Simulation summary

We ran r2SCAN on HSE06 geometries on a complex of a W atom occupying a Hf lattice site and a Si atom occupying a Hf lattice site in HZO (space group #7) (polar orthorhombic phase, Hf and Zr in alternate (001) planes, charge +1, spin 1/2, about C1 symmetry, nucleus: W with 7 O at 1.87 to 2.36 Å, part of the defect and with the most spin) (remark: transition-metal guests' couplings missed their lab check; the orbital term is left out, and may be large; the isotropic part lacks core polarization; in a test radical the isotropic part was over 25% off the all-electron value) and found that its b(¹⁸³W) (hyperfine tensor with A∥ = a + 2b) is -30.9 MHz. When N_O defect near the interface between amorphous HfO2 and the amorphous InGaZn4O7 beneath it (6.5 Å into the amorphous InGaZn4O7 from interface 2, at a site bonded to 1 Ga + 1 In + 2 Zn, Fermi level at the VBM of amorphous InGaZn4O7, against N2 molecules and O2 molecules) is calculated with HISS (remark: one site in one model; includes a wider rearrangement of the stack; not converged with the cell's size; not checked against measurements), the E_f (q = +2) is -0.12 eV and the E_f (q = +1) is 2.50 eV. We ran r2SCAN + T-matrix and Boltzmann transport on a Zn atom occupying an In lattice site in bixbyite indium oxide (space group #206) (In(C2) site, +3 charge state, 2 unpaired electrons, without free-carrier scattering, defect density 1×10^20 cm^-3) (remark: this method missed its lab check on dopants that give free carriers; the defect's scattering is probably a little low; leaves out scattering by the defect's spin or reorientation; rough, as an atom is too loosely held to be harmonic; sensitive to a small gap between the defect's levels) and found that its average phonon-defect scattering rate at 0.5 THz is 7.9 ns⁻¹, its average phonon-defect scattering rate at 1 THz is 240 ns⁻¹, its average phonon-defect scattering rate at 1.5 THz is 43 ns⁻¹, its average phonon-defect scattering rate at 2 THz is 32 ns⁻¹, its average phonon-defect scattering rate at 3 THz is 99 ns⁻¹ and its average phonon-defect scattering rate at 4 THz is 120 ns⁻¹. When an O atom (bonded to 1 In and 2 Ga; 2.16 Å from the defect) at interstitial H (charge -1; as H on metal; nearest metals Ga at 1.5 Å, Ga at 2.2 Å, Ga at 2.6 Å, Ga at 3.2 Å and Ga at 3.3 Å) in amorphous In-Ga-O with In:Ga = 1:5 is calculated with DFT-r2SCAN (remark: not checked against measurements; a learned potential made the glass; usually not the lowest form at this charge; without the cell's charged background, about 0.2 eV higher per unit of positive charge; with the core hole its sign may differ), the O 1s binding energy shift in the initial-state approximation, relative to the O mean in the pristine film is -0.05 eV and the O 1s binding energy shift in the initial-state approximation, relative to the same atom without the defect is -0.16 eV. When an O atom (bonded to 1 In and 2 Ga; 2.75 Å from the defect) at an O vacancy holding one H (charge -1; as H on metal; the missing O was bonded to 2 Ga; nearest metals Ga at 1.4 Å, Ga at 1.7 Å, Ga at 2.6 Å, In at 2.9 Å and In at 3.5 Å) in amorphous In-Ga-O with In:Ga = 1:2 is calculated with HSE06 on r2SCAN geometries (remark: such values missed their lab check; a learned potential made the glass; metals trap two of the electrons, and in HSE06 such forms are almost never as stable as charge +1), the C_Q(¹⁷O) is 5.49 MHz. When Cl in an interstitial position in cubic boron arsenide (charge state +1, free-carrier scattering neglected) is calculated with HSE06 (partly with r2SCAN force constants) + T-matrix and Boltzmann transport (remark: the same calculation in r2SCAN missed its lab check on dopants that give free carriers; from a small supercell, whose images affect the defect strongly; rough, as an atom is too loosely held to be harmonic), the phononic thermal conductivity at 300 K with 1 × 10¹⁷ defects per cubic centimeter is 1590 W m⁻¹ K⁻¹, the κ_L at 300 K with 1 × 10¹⁸ defects/cm³ is 1330 W m⁻¹ K⁻¹, the 300 K lattice thermal conductivity at a defect density of 1E19 cm-3 is 584 W m⁻¹ K⁻¹, the phonon thermal conductivity at 300 K and a defect density of 1 × 10²⁰ cm⁻³ is 157 W m⁻¹ K⁻¹ and the phonon thermal conductivity at 300 K and a defect density of 1 × 10²¹ cm⁻³ is 55.9 W m⁻¹ K⁻¹. When a sheet of NbOI2-type TaOClBr, Cl side up and Br side down (polar input structure, geometry optimized) is calculated with DFT-PBEsol (remark: not checked against measurements; it has no polar well), the repeat distance along the metal-oxygen chains is 3.841 angstrom, the lattice parameter along the halogen-bridged axis is 6.767 angstrom, the height difference h between the uppermost and lowermost atomic planes is 4.04 angstrom, the metal pairing distortion, long minus short metal–metal distance across the halide bridges is 0.900 angstrom and the electric potential of the vacuum above relative to the vacuum below is -0.433 V. We ran transition-state theory on RPBE on a single Cr adatom at an A step (with a square microfacet) of Co(0001) (remark: the same calculation in r2SCAN+rVV10 missed its lab check on barriers; functionals disagree on its spin; only a scale, as the barrier is under 3 kT) and found that its terrace hopping rate per path at 100 °C is 1.1e+11 s⁻¹, its terrace hopping rate per path at 250 °C is 2.5e+11 s⁻¹ and its terrace hopping rate per path at 400 °C is 4e+11 s⁻¹. When Si diffusion along the coincidence interface of Cu(111) with bcc Ta(110) (matched at 14:10 surface cells, rotated by 10.2°, Ta strained by 3.1% and -2.7%) is calculated with DFT-PBEsol (remark: the same calculation in r2SCAN missed its lab check; an idealized interface), the solute segregation energy from the preferred site in bulk copper (negative for binding) is -0.32 eV. When a complex of a B atom occupying a C lattice site and a B atom occupying a C lattice site in 3C-silicon carbide (space group #216) (3C polytype, charge +1, spin 1/2, about Cs symmetry, nucleus: Si with 2 C at 1.83 to 1.84 Å and 2 B at 1.98 Å, 1.98 Å from the atom with the most spin) is calculated with DD-PBE0 on HSE06 geometries (remark: probably depends on the cell's size), the Voronoi spin population of the atom is 0.001 electrons. When the reaction Al(iPr-amd)(CH3)2* → Al(CH3)2* + iPr-amd* on Al/Cu-terminated θ-CuAl2(101) (iPr-amd: N,N'-diisopropylacetamidinate) is calculated with RPBE//rev-vdW-DF2, the transition-state energy relative to the gas-phase reactant is 1.18 eV. We ran DFT-PBEsol on vacancy-mediated Pd diffusion on the Ti sublattice in hcp titanium (path: the lowest for long-range travel within one plane) (remark: a rival form or path lies close; this method missed its lab check) and found that its lowest eigenvalue of the saddle-point elastic dipole tensor relative to the orientation-averaged ground state (positive for lattice expansion) is -3.0 eV, its second-largest eigenvalue of the migration dipole tensor P_sad − ⟨P_gs⟩, ground state averaged over its orientations, positive sign for dilation is 0.6 eV and its max. principal value of the migration dipole tensor, transition state minus orientational average of the ground state (> 0 for expansion) is 4.9 eV. We ran r2SCAN with HSE06 band edges on La on In's site in InAl3P4 (space group P-43m) (an ordered alloy, with the pure elements as reservoirs) (remark: not checked against measurements) and found that its ΔH_f (E_F = E_VBM + E_g/2) is -0.23 eV and its favored charge state for the Fermi level at the gap center is 0.00 e. We ran PBEsol on rescaled r2SCAN geometries on a free-standing 0.7 nm thick (110) film of niobium (space group #229) (3 atomic planes, ordered array of 6.4 N adatoms per nm² on the upper surface) (remark: this method missed its lab check on elements' work functions) and found that its work function Φ averaged over both faces is 4.59 eV. When Mg_4 on Ru(0001) with every fcc hollow filled by H (no chemical reaction with the support) is calculated with RPBE (remark: the same calculation in r2SCAN+rVV10 missed its lab check), the heaped or upright minus flat-lying energy difference is 0.72 eV. We ran rev-vdW-DF2 on ZrSSe on ZrS2 with the S plane at the interface (S-Zr-Se upward), sliding from AbC AcB to AbC BaC stacking (stacking notation starts at the bottom, capitals mark anions, common in-plane lattice imposed on the layers) (remark: not checked against measurements) and found that its in-plane lattice constant is 3.685 angstrom, its change in the vacuum-to-vacuum electric potential difference, top minus bottom is -68.0 mV and its switchable P_2D (half the absolute change in vertical dipole per area) is 0.301 pC/m. When the surface formed by adsorbing HF on bare rutile SnO2(110) at an areal density of 3.1 nm⁻² (A = 1.29 nm² per surface cell) is calculated with r2SCAN+rVV10 (remark: sensitive to the slab's thickness), the E_v of the slab's upper half relative to E_vac is -8.15 eV and the E_CBM − E_vac for the slab's top half is -5.87 eV. When the band of the Si-O stretch of OH bonded to Si (the lower in wavenumber of 2 such; one mode per cell) at the reacting site after the step O-SiMe3* + SiH(NMe2)3 → O-SiH(NMe2)2* + SiMe3(NMe2) (earlier: SiMe3(NMe2) binds at O-H and loses NMe2 as HNMe2) on α-cristobalite SiO2(101) with a single-silanol density of 4.9 nm⁻² (A_cell = 1.6 nm²) is calculated with r2SCAN+rVV10 (remark: not checked against measurements; the product may have lower forms), the infrared intensity I_⊥ (per cell, field perpendicular to the surface plane) is 39 km/mol. We ran B3LYP-D4/C-PCM with no outer waters on aqueous [Hg(NO3)2(H2O)4] (distorted octahedral, singlet, ligand bound by 2 O; ligand, in any protonation state: nitrate) and found that its highest harmonic frequency is 3794 1/cm. We ran RPBE ΔSCF on r2SCAN+rVV10 geometries on a C atom (in C2H5; bonded to 2 H and C, and to Ti of the surface) of the adsorbed product of the step AlEt3 → AlEt2* + Et* on bare TiN(100) (coverage 0.86 per nm²) (remark: its lab check passed, but had no case like this; the product may have lower forms) and found that its BE(C 1s) relative to the Fermi edge with single-line experimental calibration is 283.31 eV. When substitutional Zn in zirconium (space group #194) is calculated with optB86b-vdW on r2SCAN geometries (remark: not checked against measurements), the solution energy of Zn relative to bulk Zn is -0.22 eV. When a B atom (in B2H6; bonded to 4 H, and to Cu of the surface) of reacted B2H6 (rearranged) on clean (111) surface of Cu2O (coverage = 0.81/nm2) is calculated with r2SCAN on r2SCAN+rVV10 geometries (remark: another termination may be more stable; the surface is metastable, as it has a lower form; includes a rearrangement of the slab; other products may be lower), the ground-state Bader charge of B is 1.69 e, the Bader charge of B with the core hole (hole charge included) is -0.13 e and the screening electrons gained by the adsorbate with the core hole (Bader count, which overstates charge transfer) is 0.35. We ran DFT-r2SCAN on S on N's site near the interface of Si3N4 on the polar faces of GaN (3.9 Å into the GaN from interface 1, the Ga face, (0001), of GaN against Si3N4) (remark: one site in one model; shallow levels aren't counted) and found that its stable charge from the valence band maximum to the conduction band minimum of GaN is 1 e. We ran ωB97M-V//r2SCAN+rVV10 on the reaction Zn* + F* + CH4(g) → Zn(CH3)* + HF(g) at a top Zn atom (originally bonded to 5 F) on ZnF2(101) (1.32 nm² cell) (remark: not checked against measurements) and found that its ligand uptake energy (negative = exothermic) is 2.03 eV. We ran HSE06 on r2SCAN+rVV10 geometries on magnesium- and tungsten-codoped wurtzite AlN, with 12.5% and 4.17% of cation sites occupied, respectively (zero external stress, random alloy modelled by one Al40Mg6W2N48 SQS) (remark: this method missed its lab check) and found that its theoretical band gap E_g (counting any defect levels) is 2.48 eV. When the aqueous conversion of [TiO(H3SiO4)2(OH)2]²⁻ (distorted square pyramidal, singlet, ligand bound by 2 O, protonated at O ×6) to [TiO(H2SiO4)(H3SiO4)(OH)]²⁻ (tetrahedral, singlet, ligand bound by 2 O, protonated at O ×5) (balanced by liquid water; ligand, in any protonation state: silicate) is calculated with LC-ωPBE-D3(BJ)/SMD//B3LYP-D4 with no outer waters (remark: not checked against measurements), the ΔG° at 25 °C is -6.8 kJ mol⁻¹. When an Y atom occupying an Al lattice site in rhombohedral perovskite lanthanum aluminate is calculated with DD-RSH-CAM (remark: a further charge may be stable), the lowest stable charge state is 0.00 e. When an O atom (bonded to 2 In and 1 Ga; 3.42 Å from the defect) at interstitial H (charge -1; as a hydroxyl; nearest metals In at 2.6 Å, In at 2.6 Å, In at 2.8 Å, In at 2.9 Å and In at 3.3 Å) in amorphous In-Ga oxide (In:Ga = 2:1) is calculated with HSE06 on r2SCAN geometries (remark: such values missed their lab check; a learned potential made the glass; metals trap two of the electrons, and in HSE06 such forms are almost never as stable as charge +1), the C_Q(¹⁷O) is 6.13 MHz. We ran HSE06 on r2SCAN geometries on an O atom (bonded to 1 In, 2 Ga and 1 Zn; 2.79 Å from the defect) at an O vacancy holding one H (charge -1; as H on metal; the missing O was bonded to 1 In, 1 Ga and 2 Zn; nearest metals Zn at 1.6 Å, Ga at 1.7 Å, Zn at 2.0 Å, In at 2.6 Å and Zn at 3.2 Å) in amorphous In-Ga-Zn oxide (In:Ga:Zn = 4:2:3) (remark: such values missed their lab check; a learned potential made the glass; it may ionize in a larger cell; metals trap two of the electrons, and in HSE06 such forms are almost never as stable as charge +1) and found that its C_Q(¹⁷O) is -1.95 MHz. When aqueous Si–N bond cleavage in Si(NH2)2F-NH2 (Si3N4 cluster model) by H2O with the assistance of H3PO4 (extra explicit waters: 3, etchant: 1 M, mechanism: associative) is calculated with ωB97M-V/SMD//B3LYP-D4 (remark: this method missed its lab check; another of the molecules may react from a side branch more easily; ωB97M-V's Si-N barriers are far below those from measured etch rates), the Gibbs free energy barrier at 25 °C (largest rise from the reactants or any preceding minimum) is 48.7 kJ mol⁻¹ and the common logarithm of the transition-state theory (TST) rate per bond per second in 1 molar etchant at 25 °C is 4.3. When a complex of a Zr atom occupying a Hf lattice site and an Al atom occupying a Hf lattice site in m-hafnium oxide (0 charge state, S = 1/2, symmetry close to C1) is calculated with DFT-HSE06 (remark: a lower, rearranged state exists), the total spin-up minus spin-down population of the Al atoms is -0.01 electrons, the total spin-up minus spin-down population of the Hf atoms is -0.02 electrons, the total spin-up minus spin-down population of the O atoms is 1.03 electrons and the total spin-up minus spin-down population of the Zr atoms is 0.00 electrons. When the reaction CH3OH* → CH3O* + H* on Rh(100) is calculated with r2SCAN+rVV10//rev-vdW-DF2 (remark: the same calculation in rev-vdW-DF2 missed its lab check), the E_TS − E_IS, with the adsorbed reactant as initial state is 0.46 eV and the transition-state energy relative to the gas-phase reactant is -0.36 eV.